Calculated properties

r²SCAN+rVV10 run on bare TiN(100), reaction 2 CH3SO3* → C2H6SO3* + SO3* at a full inhibitor layer of methanesulfonic acid (bound by MeSO3H → CH3SO3* + ½ H2; 5.6 per nm²), 1.78 nm² cell finished: dTS(S–C) of the bond cleaved in the reaction = 2.67 Å, lower bound on the imaginary frequency along the reaction coordinate at the transition state = 482 cm-1